the reaction SiCl* → Cl* + Si* on Si-terminated IrSi(011) (axes b < a < c) by RPBE//rev-vdW-DF2 (remark: not checked against measurements) -> energy change of the surface reaction, each species adsorbed on its own -0.13 eV
decomposition of chemisorbed or physisorbed HfHNCl to surface-bound HfNCl and H on Hf/N-terminated HfN(100) by r2SCAN+rVV10//rev-vdW-DF2 (remark: this method puts whole depositions too far uphill; the program warned about an electronic state) -> energy change of the surface reaction, each species adsorbed on its own 0.57 eV
decomposition of chemisorbed or physisorbed H₂O to surface-bound OH and H on Ni/Si-terminated NiSi(111) by RPBE//rev-vdW-DF2 (remark: not checked against measurements) -> energy change of the surface reaction, each species adsorbed on its own -1.41 eV
the reaction Si2Cl6* → 2 SiCl3* on Si-terminated CoSi2(111) by RPBE//rev-vdW-DF2 (remark: not checked against measurements) -> energy change of the surface reaction, each species adsorbed on its own -0.98 eV
a-Ta₂O₅ with a surface OH coverage of 4.7 per nm², reaction O-H* + Hf(NO3)4 → O-Hf(NO3)3* + HNO3, surface cell area 1.27 nm² by optB88-vdW//r2SCAN+rVV10 (remark: not checked against measurements; one patch of a glass that a learned potential made; the slab has a lower form) -> reaction energy from the separated reactants to the adsorbed products -1.26 eV, ΔE_rxn (separated reactants → separated products) -1.02 eV, by-product desorption energy 0.25 eV
ring opening of adsorbed cyclo[CCH(O)CH₂CH₂CCHCH₂CH] to CCHCH₂CHCCH₂CH₂CHO* on Ir(111) by r2SCAN+rVV10//rev-vdW-DF2 (remark: not checked against measurements) -> energy change of the surface reaction, each species adsorbed on its own -0.24 eV
amorphous SiO2 with 4.1 OH per nm², reaction O-[C4H12NSi]* + MoCp2H2 → O-MoH(C5H5)2* + [C4H12NSi]H (MoCp2H2 = bis(cyclopentadienyl)dihydridomolybdenum) at a full inhibitor layer of bis(dimethylamino)dimethylsilane (bound by SiMe2(NMe2)2 + H* → SiC4H12N* + C2H7N; 2.1 per nm²), less one molecule per cell,, 1.45 nm² cell by r2SCAN+rVV10 (remark: not checked against measurements; one patch of a glass that a learned potential made; the reference layer relaxed to a lower form; the slab has a lower form) -> reaction energy from the separated reactants to the adsorbed products 0.79 eV, ΔE_rxn (separated reactants → separated products) 1.41 eV
Re(0001) with 3.8×10¹⁴ F/cm² on its terrace, etch step *ReO3 + *F → ReO3F(g) (the Re is an adatom, and takes F from the terrace), 1.05 nm² supercell by r2SCAN+rVV10 (remark: not checked against measurements) -> reaction energy to the separated products 3.62 eV, ΔE_r to the lowest-energy adsorbed product found 0.44 eV, desorption energy of the gas-phase product from its most stable adsorbed configuration found 3.18 eV
the reaction Co(tmeda)(C2H5)Cl* → Co(tmeda)Cl* + C2H5* on Al/Co-terminated CoAl(110), tmeda: tetramethylethylenediamine by RPBE//rev-vdW-DF2 (remark: this method puts whole depositions too far uphill; the program warned about an electronic state) -> energy change of the surface reaction, each species adsorbed on its own -1.20 eV
a-Si₃N₄ with 4.3 NH₂/nm² and 4.3 NH/nm², etch step (*N)3SiF + HF(g) → (*N)2SiF2 + *NH (HF breaking the Si-N back bond), site: Si, initial bonds: F 1.60 Å, N 1.73 Å, N 1.76 Å, N 1.78 Å, bond broken: 1.78 Å, cell area: 1.16 nm² by RPBE//r2SCAN+rVV10 (remark: not checked against measurements; its edge-sharing tetrahedra may be unusually reactive; one patch of a glass that a learned potential made; one site of one small amorphous model; the surface is metastable, as it has a lower form) -> relative energy of the product (separated reactants = 0) -1.57 eV
reaction N2* → 2 N* on Si-terminated C54-TiSi2(111) by RPBE//rev-vdW-DF2 (remark: not checked against measurements) -> energy change of the surface reaction, each species adsorbed on its own -1.49 eV
dissociation of adsorbed MoOI into MoI* and O* on Si-terminated Mo₃Si(110) by optB88-vdW//rev-vdW-DF2 (remark: this method puts whole depositions too far uphill) -> energy change of the surface reaction, each species adsorbed on its own 0.42 eV
reaction Al(N(CH3)2)(CH3)* → Al(N(CH3)2)* + CH3* on Al/Sc-terminated Al3Sc(111) by rev-vdW-DF2 (remark: this method puts whole depositions too far uphill) -> energy change of the surface reaction, each species adsorbed on its own 0.64 eV
reaction HCOOH* → HCO* + OH* on Mo(110) precovered with 1.7 PhEt per nm², 1.75 nm² cell, PhEt: ethylbenzene by rev-vdW-DF2 (remark: not checked against measurements; the search may have missed a lower arrangement of the layer) -> energy change of the surface reaction, each species adsorbed on its own -1.32 eV
CH₃O(a) → HCHO(a) + H(a) on the Ru(0001) facet by optB88-vdW//rev-vdW-DF2 (remark: not checked against measurements) -> energy change of the surface reaction, each species adsorbed on its own 0.07 eV
surface reaction SiI₃N(CH₃)₂(a) → N(CH₃)₂(a) + SiI₃(a) on ZrSi₂(021) terminated by Si (cell with c < a < b) by r2SCAN+rVV10//rev-vdW-DF2 (remark: not checked against measurements) -> energy change of the surface reaction, each species adsorbed on its own -1.50 eV